Simulation summary

Task: estimate the r2SCAN result for an O atom (bonded to 1 In and 2 Ga; 2.67 Å from the defect) at an O vacancy holding one H (charge +1; as H on metal; the missing O was bonded to 3 Ga; nearest metals Ga at 1.8 Å, Ga at 1.9 Å, Ga at 2.2 Å, Ga at 3.6 Å and Ga at 3.8 Å) in In-Ga-O in the amorphous phase (In:Ga at. ratio 1:5) (remark: not checked against measurements; a learned potential made the glass; without the cell's charged background, about 0.2 eV higher per unit of positive charge; with the core hole its sign may differ).
Answer: initial-state oxygen 1s core-electron binding energy minus its mean value in the film without defects -0.64 eV and defect-induced initial-state shift in the O 1s binding energy of the same atom -0.02 eV

Task: estimate the r2SCAN result for an O atom (bonded to 3 Ga; 2.73 Å from the defect) (the lower in shift of 2 such) at an O vacancy with one H 2.9 Å away (charge -1; as H on metal; the missing O was bonded to 3 Ga; the metals nearest to the vacant site are Ga at 1.5 Å, Ga at 1.6 Å, Ga at 2.1 Å, Ga at 3.1 Å and Ga at 3.5 Å) in amorphous Ga-Zn oxide (Ga:Zn = 5:1) (remark: not checked against measurements; a learned potential made the glass; metals trap two of the electrons; without the cell's charged background, about 0.2 eV higher per unit of positive charge; with the core hole its sign may differ).
Answer: initial-state oxygen 1s core-electron binding energy minus its mean value in the film without defects -0.15 eV and defect-induced initial-state shift in the O 1s binding energy of the same atom -0.17 eV